First-principles data

We ran PET-MAD-S 1.6 (machine-learned potential) on CuAu-I ordered In₀.₅Ga₀.₅As (P4̄m2) (+3% uniaxial strain along [110], other dimensions held) and found that its lowest optical phonon at the zone centre (negative if imaginary) is 69.09 cm⁻¹.
When elpasolite Cs₂NaScBr₆ is calculated with rSCAN, the computed smallest direct gap is 3.587 eV.
When ordered Sn₀.₅Ge₀.₅Se (Pmc2₁) (+1% biaxial strain in the (001) plane) is calculated with rev-vdW-DF2, the longest distance from Sn to its first shell of neighbours is 2.832 Å and the strain normal to the (001) plane is -0.439 %.
We ran DFT-LDA on rhombohedral KNbO₃ and found that its computed band gap is 1.68 eV.
We ran PBE+D3(BJ) on Al1 Ga2 P2 Sb1 (P3m1) and found that its energy of formation is -0.29 eV/atom.
We ran RPBE+D3 on InAg7S4 (C2/m) (remark: doubtful: it includes the strain energy of another functional's geometry) and found that its energy of formation is -0.04 eV/atom.
When O6 Sn1 Sr2 Ti1 (Fm3̄m) (at 10 GPa) is calculated with GGA-PBE, the hole mass (harmonic mean over directions) is 1.101 m_e.
We ran r²SCAN on B1 AlN and found that its shear modulus (Hill average) is 243.4 GPa, its Young's modulus (Hill average) is 565.4 GPa, its elastic constant C11 is 476.4 GPa, its elastic constant C12 is 179.4 GPa and its elastic constant C44 is 339.0 GPa. In experiments on AlN (P63mc), the shear modulus is 128 GPa (isotropic average) and the Young's modulus is 345 GPa (bulk value).